compound & case & theory & shortest adsorbate–surface N–Mo distance (N of the adsorbate, Mo of the surface) [angstrom] & shortest adsorbate–surface C–Mo distance (C of the adsorbate, Mo of the surface) [angstrom] & max. Δd/d$_{0}$ of the molecule's N-C bonds on adsorption [%] & net Bader charge of the adsorbed molecule [e] \\
\hline
bare Mo(110) slab & imidazole adsorbed, A = 1.12 nm² per cell & r2SCAN+rVV10 & 2.09 & 2.27 & 9 & -1.00 \\